Calculations on H in place of one Ni atom 4.3 Å below the Al-terminated NiAl(100) surface (H sits at the side of the vacancy, whose formation is included) with rev-vdW-DF2 (remark: run without spin, though it may be magnetic) yield a vertical position of H above the clean surface's outermost atoms of -5.56 Å, a displacement Δr of H from its nominal lattice site of 1.26 Å, a shortest d(H–Ni) of 1.57 Å, a Bader charge on H of -0.65 e and a maximum host-atom displacement of 0.08 Å. With ωB97X-D3(BJ), we obtain for gaseous NiMe2(tmeda)⁺ (doublet, cation of: dimethyl(tetramethylethylenediamine)nickel) a highest Hirshfeld spin population on one methyl ligand of 0.01 and a Hirshfeld spin population on the tetramethylethylenediamine ligand of 0.09. Calculations on a complex of a lanthanum dopant on a zirconium site and a nitrogen dopant on an oxygen site in HfZrO<sub>4</sub> in Pc, monoclinic (polar orthorhombic phase, Hf and Zr in alternate (001) planes, charge +2, at a 3-fold site of O, C1 symmetry, atom: the defect's N, with 2 O, 2 Hf and 1 La as neighbours) with DFT (r2SCAN) yield a highest single-atom vibrational wavenumber with all other atoms frozen of 806 cm-1, a single-atom vibrational frequency along the axis of intermediate stiffness with all other atoms frozen of 569 cm-1 and a lowest vibrational wavenumber from the single-atom partial Hessian (all other atoms frozen) of 546 cm-1. With HSE06 ΔSCF on r2SCAN+rVV10 geometries, we obtain for an N atom (in CH6AlN2; bonded to 2 H and N; accepting an H bond from N) of the adsorbed product of the step N-AlMe2* + N2H4 → N-AlMe(NHNH2)* + CH4 (earlier: AlMe3 monomer binds at N-H and loses Me as CH4) on (NH<sub>2</sub> + H)/AlN(10-10) (one Al-NH<sub>2</sub> bond per top Al, one N-H bond per top N) (surface coverage 1.08 nm⁻²) (remark: its lab check passed, but had no case like this; the product may have lower forms) a N 1s binding energy (referenced to the vacuum level of the adsorbate-free surface, calibrated to one measured line) of 404.14 eV and a N 1s relative binding energy (substrate line set to zero) of 3.20 eV. Calculations on the recoil ejection of O from the surface of reconstructed, unterminated monoclinic ZrO<sub>2</sub> (001) (single trajectory, O bonded to 3 Zr atoms of the slab and 1.62 Å lower than the highest atom, given 12.44 eV of kinetic energy along the outward normal, 1.07 nm² supercell, T = 0 K) with r2SCAN molecular dynamics yield a peak restoring force on O of 5.22 eV/Å, an O rise at F<sub>max</sub> of 1.96 Å, a θ<sub>exit</sub> (from the surface normal, as the O comes clear) of 41 degrees, a lateral kinetic energy of the O atom as it clears the surface of 0.40 eV, a kinetic energy of the substrate when O clears the surface of 0.97 eV and a max. displacement in the slab as the O gets clear of 0.57 Å. Calculations on the reaction H2* → 2 H* on Si-terminated tetragonal WSi2(112) precovered with 9.6 N per nm² (1.24 nm² cell) with optB88-vdW//rev-vdW-DF2 (remark: the same calculation in rev-vdW-DF2 missed its lab check on clean surfaces' barriers; the surface itself rearranges; the layer has a lower arrangement that the search missed; counts from the reactant's rearranged layer; the top may be too high, as its layer is in a higher form than the reactant's; may include a further rebuilding of the surface) yield a reverse activation energy relative to the separately adsorbed products of 4.42 eV. With DFT (r2SCAN), we obtain for a Ga atom (bonded to 4 O; to 5 O without the defect; 2.38 Å from the defect) at an O vacancy holding two H (charge 0; as two H on metals; the missing O was bonded to 3 In and 1 Ga; nearest metals In at 1.9 Å, In at 2.1 Å, Ga at 2.4 Å, In at 2.5 Å and In at 3.9 Å) in amorphous In-Ga oxide (In:Ga = 1:1) (remark: not checked against measurements; a learned potential made the glass; with the core hole its sign may differ) an initial-state ΔBE(Ga 1s) vs. the Ga mean in the defect-free film of 0.25 eV and a Ga 1s binding energy shift in the initial-state approximation, relative to the same atom without the defect of 0.20 eV. Calculations on H split-off from the Ru(C<sub>6</sub>H<sub>6</sub>)(chd) adsorbate, leaving Ru(cyclo[CCHCHCHCHCH])(chd)* and H*, on Ru(0001) precoated with 3.8 CO per square nanometre (1.59 nm² cell, chd: 1,3-cyclohexadiene) with r2SCAN+rVV10//rev-vdW-DF2 (remark: the same calculation in rev-vdW-DF2 missed its lab check on clean surfaces' barriers; an adsorbate's ring lies on the surface, and has nearly left its metal) yield a reverse activation energy relative to the separately adsorbed products of 3.40 eV.